First-principles data

## Bi_4 on hydroxylated α-Al<sub>2</sub>O<sub>3</sub>(0001) (15.3 bridging OH nm⁻²), most stable structure located, not reacted with the substrate
HSE06+D3(BJ)//r²SCAN+rVV10 results
remark: the same calculation in r2SCAN+rVV10 missed its lab check
energy released per atom when isolated adatoms aggregate into the cluster (positive if exothermic): 1.85 eV
binding energy per atom relative to free atoms (positive = bound): 2.35 eV
energy to split into supported clusters of 2 and 2 atoms: 2.94 eV

## supported Ni_4 cluster on NH<sub>2</sub>- and NH-covered β-Si<sub>3</sub>N<sub>4</sub>(10-10) (4.5 and 4.5 per nm², respectively), most stable structure located, not reacted with the substrate
rev-vdW-DF2 results
remark: the same calculation in r2SCAN+rVV10 missed its lab check; may include a change of the surface itself; an atom lies within the surface
energy released per atom when isolated adatoms aggregate into the cluster (positive if exothermic): 0.98 eV
adatom detachment energy (one atom, final state an isolated adatom): 1.39 eV

## Bi_6 on bare Ge(100)-p(2×2) with tilted (buckled) dimers, most stable structure located, not reacted with the substrate
HSE06+D3(BJ)//r²SCAN+rVV10 results
remark: the same calculation in r2SCAN+rVV10 missed its lab check; may include a change of the surface itself
energy released per atom when isolated adatoms aggregate into the cluster (positive if exothermic): 0.70 eV

## Mg_2 cluster supported on a MoTe<sub>2</sub> monolayer, most stable structure located, not reacted with the substrate
rev-vdW-DF2 results
remark: the same calculation in r2SCAN+rVV10 missed its lab check; a cluster changed between flat and heaped in this method
energy released per atom when isolated adatoms aggregate into the cluster (positive if exothermic): 0.13 eV
adatom detachment energy (one atom, final state an isolated adatom): 0.25 eV
formation energy per atom relative to the bulk metal: 0.95 eV
binding energy per atom relative to free atoms (positive = bound): 0.42 eV

## Au_4 on a bare (110)-oriented rutile TiO<sub>2</sub> substrate, most stable structure located, not reacted with the substrate
r²SCAN+rVV10 results
remark: this method missed its lab check; depends on the slab's thickness
energy released per atom when isolated adatoms aggregate into the cluster (positive if exothermic): 1.47 eV
adatom detachment energy (one atom, final state an isolated adatom): 2.09 eV
formation energy per atom relative to the bulk metal: 1.31 eV
binding energy per atom relative to free atoms (positive = bound): 2.51 eV
energy to split into supported clusters of 2 and 2 atoms: 0.74 eV

## Nb4 cluster adsorbed on clean MgO(100), most stable structure located, not reacted with the substrate
r²SCAN+rVV10 results
remark: this method missed its lab check
energy released per atom when isolated adatoms aggregate into the cluster (positive if exothermic): 2.44 eV
adatom detachment energy (one atom, final state an isolated adatom): 4.26 eV
formation energy per atom relative to the bulk metal: 2.66 eV
binding energy per atom relative to free atoms (positive = bound): 4.10 eV
energy to split into supported clusters of 2 and 2 atoms: 3.61 eV

## Zn6 cluster adsorbed on clean GaN(10-10), most stable structure located, not reacted with the substrate
HSE06+D3(BJ)//r²SCAN+rVV10 results
remark: the same calculation in r2SCAN+rVV10 missed its lab check; a larger cell may hold a lower, longer shape
energy released per atom when isolated adatoms aggregate into the cluster (positive if exothermic): 0.20 eV
binding energy per atom relative to free atoms (positive = bound): 1.30 eV
energy to split into supported clusters of 4 and 2 atoms: 0.81 eV

## zinc cluster containing 6 atoms, supported on silver(111), most stable structure located, not reacted with the substrate
RPBE results
remark: the same calculation in r2SCAN+rVV10 missed its lab check
energy released per atom when isolated adatoms aggregate into the cluster (positive if exothermic): 0.20 eV
adatom detachment energy (one atom, final state an isolated adatom): 0.37 eV
formation energy per atom relative to the bulk metal: 0.19 eV
binding energy per atom relative to free atoms (positive = bound): 0.55 eV
energy to split into supported clusters of 4 and 2 atoms: 0.63 eV
energy to split into supported clusters of 3 and 3 atoms: 0.45 eV

## Re6 cluster adsorbed on clean AlN(10-10), most stable structure located, not reacted with the substrate
rev-vdW-DF2 results
remark: the same calculation in r2SCAN+rVV10 missed its lab check; a larger cell may hold a lower, longer shape; the flat form isn't level
energy released per atom when isolated adatoms aggregate into the cluster (positive if exothermic): 2.88 eV
adatom detachment energy (one atom, final state an isolated adatom): 4.44 eV
formation energy per atom relative to the bulk metal: 2.31 eV
binding energy per atom relative to free atoms (positive = bound): 5.78 eV
energy to split into supported clusters of 4 and 2 atoms: 4.04 eV
energy to split into supported clusters of 3 and 3 atoms: 4.93 eV

## Mn_5 on the (101) surface of α-cristobalite SiO<sub>2</sub> bearing 4.9 F atoms per nm², most stable structure located, not reacted with the substrate
r²SCAN+rVV10 results
remark: this method missed its lab check; a much lower form may have been missed; rests on an intact structure that is metastable against reacting with the surface; the flat form may be barely stable, or a saddle; the flat form isn't level
energy released per atom when isolated adatoms aggregate into the cluster (positive if exothermic): 1.29 eV
adatom detachment energy (one atom, final state an isolated adatom): 2.28 eV
binding energy per atom relative to free atoms (positive = bound): 1.44 eV
energy to split into supported clusters of 3 and 2 atoms: 2.81 eV

## Zn6 cluster adsorbed on clean TiC(100), most stable structure located, not reacted with the substrate
DFT-PBEsol results
remark: the same calculation in r2SCAN+rVV10 missed its lab check; a larger cell may hold a lower, longer shape
energy released per atom when isolated adatoms aggregate into the cluster (positive if exothermic): 0.87 eV
adatom detachment energy (one atom, final state an isolated adatom): 0.97 eV
formation energy per atom relative to the bulk metal: 0.33 eV
binding energy per atom relative to free atoms (positive = bound): 1.26 eV
energy to split into supported clusters of 4 and 2 atoms: 0.93 eV
energy to split into supported clusters of 3 and 3 atoms: 1.10 eV

## Cu_2/F-TiN(111) (full F layer on the next N sites), most stable structure located, not reacted with the substrate
r²SCAN+rVV10 results
remark: this method missed its lab check; the intact adatom is only metastable; an idealized termination
energy released per atom when isolated adatoms aggregate into the cluster (positive if exothermic): 1.18 eV
adatom detachment energy (one atom, final state an isolated adatom): 2.37 eV